Calculated properties

Compound	Symmetry	Functional	Volume [Å³ per atom]
La$_{2}$RuIr$_{3}$P$_{4}$	P$\bar{4}$m2, #115	r2SCAN	17.0
Ni$_{2}$Zn$_{3}$Ge	Fd$\bar{3}$m, #227	r2SCAN	13.0
Sc$_{2}$Co$_{2}$CuZn$_{5}$	P4/mbm, #127	r2SCAN	14.7
Sr$_{2}$AcGaO$_{5}$	I4/mcm, #140	r2SCAN	14.7
YRuAl$_{3}$	Pm$\bar{3}$m, #221	r2SCAN	17.6
TaNbCAs	P$\bar{3}$m1, #164	r2SCAN	14.3
CsCuHgS$_{2}$	P2/c, #13	r2SCAN+rVV10	26.5
La$_{5}$Tl$_{3}$	I4/mcm, #140	r2SCAN	33.3